First-principles data

We ran CHGNet 0.3.0 (machine-learned potential) on tetragonal Al4AsS3 (space group I4/mmm, #139) (+3.6% [001] uniaxial strain, lateral dimensions fixed) and found that its lowest Γ-point phonon frequency excluding acoustic modes (imaginary reported as negative) is -360.5 cm-1.
We ran SevenNet-0 (machine-learned potential) on Mg6TiO8 (space group Fm-3m) (+1.5% uniaxial strain along [001], other dimensions held) and found that its lowest Γ-point phonon frequency excluding acoustic modes (imaginary reported as negative) is 149.7 cm-1.
We ran HSE06 on La4Mg3Ga (space group R-3m) and found that its lowest Γ-point phonon frequency excluding acoustic modes (imaginary reported as negative) is 63.48 cm-1.
When orthorhombic LaMoN3 (space group Cmcm, #63) is calculated with r2SCAN, the lowest Γ-point phonon frequency excluding acoustic modes (imaginary reported as negative) is 79.68 cm-1.
We ran PBEsol on monoclinic CSi2 (space group C2/m, #12) and found that its lowest Γ-point phonon frequency excluding acoustic modes (imaginary reported as negative) is 173.1 cm-1.
When α-tantalum hemicarbide is calculated with vdW-DF-C09, the lowest Γ-point phonon frequency excluding acoustic modes (imaginary reported as negative) is 129.8 cm-1.
We ran HSE06 on cubic Cu3PS4 (copper thiophosphate) (space group P-43m, #215) (in the Cu3PSe4 lattice) and found that its lowest Γ-point phonon frequency excluding acoustic modes (imaginary reported as negative) is 36.98 cm-1.
When monoclinic MgSnN2 (magnesium tin nitride) (space group Cm, #8) is calculated with SevenNet-l3i5+D3(BJ) (machine-learned potential), the lowest Γ-point phonon frequency excluding acoustic modes (imaginary reported as negative) is 101.5 cm-1.
We ran r2SCAN on ZrSi2-type hafnium digermanide (-1% [001] uniaxial strain) and found that its lowest Γ-point phonon frequency excluding acoustic modes (imaginary reported as negative) is 76.67 cm-1.
We ran SevenNet-0 (machine-learned potential) on Pt7Ni2 (space group P-31m) (+0.8% biaxial strain in the (11-20) plane) and found that its lowest Γ-point phonon frequency excluding acoustic modes (imaginary reported as negative) is 42.20 cm-1.
We ran PET-MAD-S 1.6 (machine-learned potential) on Hg3ZnS2Te2 (space group Pmm2) and found that its lowest Γ-point phonon frequency excluding acoustic modes (imaginary reported as negative) is 16.93 cm-1.
We ran HSE12 on rhombohedral Zr2GaP (space group R-3m, #166) and found that its lowest Γ-point phonon frequency excluding acoustic modes (imaginary reported as negative) is 153.2 cm-1.
We ran r2SCAN on monoclinic Ca2La2O2S3 (space group C2/m, #12) and found that its lowest Γ-point phonon frequency excluding acoustic modes (imaginary reported as negative) is 83.28 cm-1, its mean clamped-ion dielectric constant is 4.473 and its n∞ (orientational average) is 2.115.
When Hf2CSn MAX phase (space group P63/mmc) (+4.5% shear strain between [1-100] and [0001]) is calculated with r2SCAN, the lowest Γ-point phonon frequency excluding acoustic modes (imaginary reported as negative) is 48.15 cm-1.
When tetragonal Y2ScAg3 (space group P4/mmm, #123) is calculated with PET-OMAD-S (machine-learned potential), the lowest Γ-point phonon frequency excluding acoustic modes (imaginary reported as negative) is 67.30 cm-1.
We ran PET-OMat-S (machine-learned potential) on orthorhombic Sc2InN3 (space group Immm, #71) (under an applied pressure of 10 GPa) and found that its lowest Γ-point phonon frequency excluding acoustic modes (imaginary reported as negative) is 153.7 cm-1, its isotropic average of the lattice thermal conductivity tensor at 300 K is 18.02 W/(m·K) and its average κL at 300 K (isotopically pure) is 18.04 W/(m·K).